| formula | symmetry | method | isotropic shear modulus μ (Hill approximation) [GPa] | polycrystalline Young's modulus (Hill) [GPa] | elastic modulus C11 [GPa] | elastic modulus C12 [GPa] | elastic modulus C13 [GPa] | elastic modulus C33 [GPa] |
|---|---|---|---|---|---|---|---|---|
| Sn4InAu2 | R-3m, No. 166 | PET-OMAD-S (machine-learned potential) | 6.66 | 19.26 | 70.53 | 56.74 | 52.65 | 75.85 |